Calculated properties

InB2N3 (#38) by rVV10 => lowest optical phonon at the zone centre (negative if imaginary) -151.9 cm⁻¹
Zr4CN3 (#47) by MACE-MPA-0 (machine-learned potential) => lowest optical phonon at the zone centre (negative if imaginary) 129.7 cm⁻¹
Ga2NSb (P3m1) by PBE => lowest optical phonon at the zone centre (negative if imaginary) 49.06 cm⁻¹
CaIn2ZrO6 (R32) by MACE-MPA-0 (machine-learned potential) => lowest optical phonon at the zone centre (negative if imaginary) -279.7 cm⁻¹
TiNiSi (#216), -0.8% uniaxial strain along [111] by PBE => lowest optical phonon at the zone centre (negative if imaginary) 293.8 cm⁻¹
Ca2TiSnO6 (I4/m), on the lattice of Pb2TiSnO6 by PBEsol => lowest optical phonon at the zone centre (negative if imaginary) -139.5 cm⁻¹
Pd4GeSi3 (#146) by SevenNet-0 (machine-learned potential) => lowest optical phonon at the zone centre (negative if imaginary) 56.52 cm⁻¹
InGa4AlP6 (P3m1) by GFN1-xTB (tight binding) => lowest optical phonon at the zone centre (negative if imaginary) 40.81 cm⁻¹
In2GaAlO6 (#146) by MACE-MPA-0+D3(BJ) (machine-learned potential) => lowest optical phonon at the zone centre (negative if imaginary) 136.8 cm⁻¹
MnFeNi (#44) by MACE-MPA-0 (machine-learned potential) => lowest optical phonon at the zone centre (negative if imaginary) 137.0 cm⁻¹
GaAlP2 (#156), -3% uniaxial strain along [11-20] by r2SCAN => lowest optical phonon at the zone centre (negative if imaginary) 94.78 cm⁻¹, mean electronic relative permittivity 8.312, long-wavelength refractive index (mean over directions) 2.883
Ti2Fe4SnC (#123), at 5 GPa by LDA => lowest optical phonon at the zone centre (negative if imaginary) -277.1 cm⁻¹